{"compound": "W/o-ZrO2/W stack in short circuit ((001)-oriented Pca2_1 film, (110)-oriented metal)", "system": "8 cation planes thick, bcc W strained to fit the film, abrupt single-domain model, polarization counted from cubic fluorite, with 1 O removed for each outermost cation at its top interface, at the bottom electrode", "method": "r2SCAN+rVV10", "remark": "this method missed its lab check; includes any change in the interface's bonding", "change in the electron barrier on polarization switching (pointing away from the electrode minus toward it) [eV]": -0.53, "effective screening length [Å]": -0.047}
{"compound": "a shorted capacitor of polar (Pca21) Hf0.5Zr0.5O2 (001) between Ag(110) electrodes", "system": "8 cation planes thick, ordered alloy, fcc Ag strained to fit the film, abrupt single-domain model, polarization counted from cubic fluorite", "method": "r2SCAN+rVV10", "remark": "this method missed its lab check; the electrode is strained by up to 6.8%; an electrode reconstructed; includes any change in the interface's bonding", "change in the electron barrier on polarization switching (pointing away from the electrode minus toward it) [eV]": 0.47, "effective screening length [Å]": 0.043}
{"compound": "a shorted capacitor of polar (Pca21) HfO2 (001) between Mo(110) electrodes", "system": "8 cation planes thick, bcc Mo strained to fit the film, abrupt single-domain model, polarization counted from cubic fluorite, with 1/2 N added for each outermost cation at its top interface, at the bottom electrode", "method": "LDA on r2SCAN+rVV10 geometries", "remark": "the same calculation in r2SCAN+rVV10 missed its lab check; includes any change in the interface's bonding", "change in the electron barrier on polarization switching (pointing away from the electrode minus toward it) [eV]": -0.45}
{"compound": "shorted FeCAP made of (001)-oriented Pca21 Hf0.5Zr0.5O2 and (100)-oriented, oxygen-terminated IrO2 electrodes", "system": "8 cation planes thick, ordered alloy, rutile IrO2 strained to fit the film, abrupt single-domain model, polarization counted from cubic fluorite, with 1/2 N added for each outermost cation at its top interface, at the top electrode", "method": "spin-polarized r2SCAN+rVV10 on geometries relaxed without spin", "remark": "the same calculation in r2SCAN+rVV10 missed its lab check; an electrode reconstructed; includes any change in the interface's bonding", "change in the electron barrier on polarization switching (pointing away from the electrode minus toward it) [eV]": 0.25}